compound, symmetry, system, theory, remark, result
gas-phase dissociative ionization e⁻ + CoCl2(NHMe2) → CoCl(NHMe2) + Cl⁺ + 2 e⁻, -, -, B2GP-PLYP-D3(BJ)//ωB97X-D3(BJ), not checked against measurements; spin-contaminated, thermochemical threshold Eth(0 K) 16.41 eV
5-layer stack of WSe2 in AbA CaC AbA BaB AbA stacking, -, "sites lettered from the bottom, anions in capitals", DFT-LDA, not checked against measurements, lattice const. (fixed to the 1L value) 3.252 Å; change in electrostatic potential from the bottom vacuum to the top vacuum 1.0 mV; out-of-plane polarization P_2D (positive upward) 0.009 pC/m
an interstitial O2 molecule in amorphous InGaZnO4 of low density (5.53 g/cm³), -, "at a site beside a void where it rests at charge 0 as a triplet O2 molecule, with O bonded to no metal, and O bonded to no metal", HISS, "a learned potential made the glass; not checked against measurements, and a related check on crystals missed; one site in one model; includes a lasting rearrangement of the glass", U_eff 0.96 eV
gaseous TiCl3(NHMe)⁻, -, "doublet, anion of: trichloro(methylamido)titanium", ωB97X-D3(BJ), -, energy of zero-point vibrations 1.539 eV
"NH2/NH-terminated amorphous Si3N4 (4.3 NH2/nm², 4.3 NH/nm²)", -, "reaction Ru(dmbd)(CO)3 → Ru(dmbd)(CO)2* + CO (Ru(dmbd)(CO)3 = tricarbonyl(2,3-dimethylbutadiene)ruthenium) at a full inhibitor layer of acetic acid (bound by AcOH + NH2* → C2H3O2* + NH3; 4.3 per nm²), less one molecule per cell,, 1.16 nm² cell", r2SCAN+rVV10, not checked against measurements; an unconfirmed saddle; its edge-sharing tetrahedra may be unusually reactive; one patch of a glass that a learned potential made; the slab has a lower form, "transition-state energy relative to the separated reactants 1.19 eV; activation energy Ea referenced to the adsorbed state 1.96 eV; ETS(inhibited) − ETS(uninhibited), each at its best site 0.19 eV"
OH adspecies on the Si-terminated (011) surface of IrSi (cell axes b < a < c), -, -, RPBE//rev-vdW-DF2, the same calculation in rev-vdW-DF2 missed its lab check, E_form using H2O gas and H2 gas as references -0.97 eV
beta-Ga2O3, C2/m, "tin-oxygen pair (Sn_Ga–O_i), charge -1, on the O site with 3 Ga at 1.84 to 1.94 Å and the Ga site with 6 O at 1.94 to 2.07 Å, atom: Sn with 7 O at 2.06 to 2.21 Å, part of the defect", r2SCAN ΔSCF, "such values missed their lab check, which had only other elements", Sn 3d core-level binding energy shift relative to substitutional Sn on the Ga site in charge state +1 -0.94 eV; initial-state Sn 3d binding-energy shift with respect to the Sn_Ga defect with charge +1 -0.87 eV; final-state contribution to the Sn 3d core-level shift relative to Sn on the Ga site in charge state +1 -0.07 eV
gas-phase bond fission of VO(NH2)2 yielding V(NH2)2 + O, -, -, B2GP-PLYP-D3(BJ)//ωB97X-D3(BJ), not checked against measurements, "bond strength (BDE, 0 K) 7.00 eV"